Computed values

formula; space group; system; functional; calculated band gap [eV]
trigonal ordered InP0.5Sb0.5; P3m1; uniaxially strained by +1.5% along [0001]; PBE; 0.00
hexagonal NbAlC2; P63mc; in the unit cell of GaNbC2; PBEsol; 0.52
rhombohedral Mn2Se3; R-3c; in the unit cell of Mn2S3; AM05; 0.00
monoclinic Ge2N2O; Cc; uniaxially strained by -0.5% along [010]; WC; 2.50
GeSb2Se2Te2; I-4m2; -; PBE+SOC; 0.00
trigonal ordered Cs0.5Li1.5S; P-3m1; +2% (0001) biaxial strain, out-of-plane dimension fixed; HSE06@PBE; 3.55
alpha-Sn2P2O7; P21/c; +1.5% biaxial strain in the (001) plane; PBE0@PBE; 5.06
TiW3; P2/m; -1.5% uniaxial strain along [001]; PBE; 0.00
trigonal PbCdS2; P3m1; in the unit cell of CdHgS2; B3LYP; 1.60
cubic perovskite PbCsBr3; -; under 0.5 GPa pressure; revPBE; 1.86
trigonal Ge2SbInSe5; P3m1; -; PBE; 0.58
orthorhombic WPb3O5BrCl; Cmcm; under biaxial strain of -1% in the (010) plane; PBEsol0; 4.01